Computed values

We ran DFT-r2SCAN on weberite-type Y3TaO7 (space group C2221) (uniaxial [010] strain of +2%) and found that its electron effective mass m* is 1.16 mₑ.